{"compound": "SnGa4Sb2Te", "space_group": "I-42m", "method": "G0W0 with spin-orbit coupling", "calculated band gap [eV]": 0.42}
{"compound": "PbCs6F8", "space_group": "R-3", "method": "PBE0", "calculated band gap [eV]": 6.79}
{"compound": "MgBeTe2", "space_group": "I-42d", "system": "temperature: 300, mass of: Be, mass: 63.5", "method": "Boltzmann equation in r2SCAN+rVV10, with Be's mass set to 63.5", "share of κ_lat due to interband phonon tunnelling at room temperature (r2SCAN, Boltzmann equation, mass substitution on one element) [%]": 0.99, "r2SCAN BTE 4ph share of heat-carrying phonon scattering at room temperature with mass substitution on one element [%]": 11.0, "phonon mean free path at 50% cumulative lattice thermal conductivity at room temperature (BTE, r2SCAN, one element's mass changed) [nm]": 174.1, "lattice thermal conductivity along the a axis at room temperature from the Boltzmann transport equation in r2SCAN with the atomic mass of one element changed [W m⁻¹ K⁻¹]": 13.24, "κL along b at room temperature (r2SCAN, phonon BTE, modified mass for one element) [W m⁻¹ K⁻¹]": 13.24, "lattice thermal conductivity along the c axis at room temperature (BTE, r2SCAN, one element's mass modified) [W m⁻¹ K⁻¹]": 13.10}
{"compound": "Mg4TeSe3", "space_group": "Pmn21", "method": "r2SCAN+rVV10", "shear elastic modulus [GPa]": 16, "Young's modulus [GPa]": 42}
{"compound": "Nb9ZrBa4O18(001) slab", "space_group": "I4/mmm", "method": "r2SCAN meta-GGA", "surface energy γ [J/m2]": 1.13}
{"compound": "HgAg2GeSe2S2", "space_group": "C2", "method": "r2SCAN+rVV10", "ρ_calc [g/cm³]": 6.07, "energy relative to competing phases [meV/atom]": 19, "energy of cohesion [eV/atom]": 3.09}
{"compound": "Ru2Lu2O7", "space_group": "Fd-3m", "method": "r2SCAN meta-GGA", "remark": "the magnetic order is undecided", "largest local moment [μ_B]": 1.18, "μ_0M_s [T]": 0.00}
{"compound": "La2C2Se(31-1) slab", "space_group": "C2/c", "method": "r2SCAN meta-GGA", "vacuum work function [eV]": 2.61}
{"compound": "InBiBa2Se5", "space_group": "Cmc21", "method": "r2SCAN+rVV10", "heat of formation [eV/atom]": -1.45}
{"compound": "Ba3Si2B6O16", "space_group": "P-1", "method": "HSE06 hybrid DFT", "calculated minimum direct band gap [eV]": 7.47}
{"compound": "SrPd2Al5", "space_group": "Immm", "method": "r2SCAN meta-GGA", "bulk modulus [GPa]": 84}
{"compound": "GaInCu2Se4", "space_group": "I-4", "method": "r2SCAN meta-GGA", "phonon thermal conductivity κph in the direction where it is highest, from the Boltzmann equation with r2SCAN at room temperature [W m⁻¹ K⁻¹]": 6.57}
{"compound": "Ta2FeBa3O9", "space_group": "P-3m1", "method": "r2SCAN+U", "thermal-conductivity-weighted median phonon mean free path Λ50 at room temperature (Boltzmann transport, r2SCAN with Hubbard U) [nm]": 25.3, "relative weight of four-phonon processes in the scattering of heat-conducting phonons at room temperature (r2SCAN+U Boltzmann transport) [%]": 1.8, "increase in κL for isotopically pure versus natural material at room temperature in r2SCAN+U [%]": 0.3}
{"compound": "Al3PdTh", "space_group": "I4mm", "method": "the Boltzmann equation for a metal (r2SCAN, scaled by Ziman's formula, with PBEsol's spin-orbit correction)", "phonon-limited resistivity at 77 K from the Ziman formula (r2SCAN, including any spin-orbit correction) [μΩ cm]": 2.27}
{"compound": "PtCoAsO6", "space_group": "P-31c", "method": "r2SCAN+U", "shear elastic modulus [GPa]": 83, "Young's modulus [GPa]": 213}
{"compound": "PrY3S6", "space_group": "P21/m", "method": "r2SCAN+rVV10", "remark": "4f levels left out", "calculated band gap [eV]": 1.30}
{"compound": "Aurivillius-phase Ta2Bi2BaO9(105) slab", "space_group": "I4/mmm", "method": "r2SCAN meta-GGA", "surface energy γ [J/m2]": 0.89}
{"compound": "KY2CuS4", "space_group": "Cmcm", "method": "r2SCAN meta-GGA", "total magnetic moment per atom [Bohr magnetons per atom]": 0.00}
{"compound": "AlMn3Sc2", "space_group": "C2", "method": "r2SCAN meta-GGA", "heat of formation [eV/atom]": -0.26}
{"compound": "Bi2Sr2S5", "space_group": "P-3m1", "method": "r2SCAN+rVV10", "total magnetic moment per atom [Bohr magnetons per atom]": 0.00}
{"compound": "TiGeO4", "space_group": "Cmmm", "method": "r2SCAN meta-GGA", "lattice contribution to the thermal conductivity along a at room temperature (Boltzmann transport, r2SCAN functional) [W m⁻¹ K⁻¹]": 12.90, "lattice thermal cond. κ_latt ∥ b (T = 300 K, r2SCAN, Boltzmann eq.) [W m⁻¹ K⁻¹]": 16.59, "lattice thermal conductivity κL in the c direction at room temperature from the phonon BTE with the r2SCAN functional [W m⁻¹ K⁻¹]": 27.57, "cutoff MFP giving half of the total lattice thermal conductivity at room temperature by the BTE with the r2SCAN meta-GGA [nm]": 23.3, "isotopically pure average lattice thermal conductivity at room temperature (r2SCAN, BTE) [W m⁻¹ K⁻¹]": 19.32, "proportion of heat-carrying phonon scattering due to four-phonon interactions in an r2SCAN BTE calculation at room temperature [%]": 6.3}
{"compound": "stannite ZnCu2SiTe4", "method": "r2SCAN meta-GGA", "calculated minimum direct band gap [eV]": 0.58, "experiment": "band gap 1.47 eV (tetragonal)"}
{"compound": "Ga2Rb3As2(001) slab", "space_group": "Immm", "method": "r2SCAN+rVV10", "surface energy γ [J/m2]": 0.24}
{"compound": "Gd5S7(31-1) slab", "space_group": "C2/m", "method": "r2SCAN+rVV10", "vacuum work function [eV]": 2.93}
{"compound": "TiPb3O5", "space_group": "P21", "method": "r2SCAN meta-GGA", "bulk modulus [GPa]": 25}
{"compound": "WNb2Zr", "space_group": "Fm-3m", "method": "r2SCAN meta-GGA", "ρ_calc [g/cm³]": 10.51, "energy relative to competing phases [meV/atom]": 138, "energy of cohesion [eV/atom]": 6.54, "D(EF) [per eV per atom]": 1.41}
{"compound": "tetragonal WSrO4", "method": "AMSET without the carriers' screening of phonons (r2SCAN's bands fitted to HSE06's, with spin-orbit coupling)", "AMSET-calculated electron mobility μe at 900 K [cm2/V·s]": 0.0, "maximum n-type power factor at 900 K (AMSET) [μW/(cm K²)]": 1.3, "S (AMSET, ne = 10¹⁹ cm⁻³, T = 900 K) [μV K⁻¹]": -608, "maximum n-type thermoelectric figure of merit at 900 K for an assumed κL": 0.11, "second-best-axis μn at 900 K computed with AMSET [cm2/V·s]": 0.0, "electron POP scattering rate at 900 K (undoped crystal) [per ps]": 1300.1}
{"compound": "Hf2Ti2C3", "space_group": "C2/m", "method": "r2SCAN+rVV10", "bulk modulus [GPa]": 199}
{"compound": "Sc2SiTe", "space_group": "R-3m", "method": "Boltzmann equation in the hybrid HSE06", "relative coherence contribution to the lattice thermal conductivity at room temperature (BTE, HSE06) [%]": 0.86, "mean ratio of phonon linewidth to phonon frequency at room temperature from the Boltzmann equation with HSE06 force constants [%]": 0.82}
{"compound": "Y4AuTe3", "space_group": "Pm-3m", "method": "r2SCAN+rVV10", "volume per atom [Å3/atom]": 28.3}
{"compound": "Fe4Li8O11", "space_group": "P1", "method": "HSE06, on the structure from r2SCAN+U+rVV10", "ion-clamped dielectric constant": 4.54}
{"compound": "EuGd2Te4", "space_group": "P2/m", "system": "(111) surface", "method": "r2SCAN meta-GGA", "surface energy γ [J/m2]": 0.35}